Calculated properties

## cubic ZrSi<sub>3</sub> (No. 221)
PBEsol results
volume: 15.4 Å³ per atom

## tetragonal NbAg<sub>8</sub> (No. 139)
SevenNet-0 (machine-learned potential) results
volume: 17.9 Å³ per atom